DFT results

Compound & Functional & Remark & Migration barrier of the P_Ir–V_Ir complex in the [1$\bar{1}$0] direction [eV] & Migration barrier of the P_Ir–V_Ir complex in the [33$\bar{2}$] direction [eV] & Diffusion barrier of the P interstitial or interstitialcy along [1$\bar{1}$0] [eV] & Diffusion barrier of the P interstitial or interstitialcy along [33$\bar{2}$] [eV] \\
\hline
P migration along the fcc Ir Σ11 (113)[1$\bar{1}$0] symmetric tilt GB & RPBE & the same calculation in r2SCAN missed its lab check & 1.67 & 2.01 & 2.13 & 2.76 \\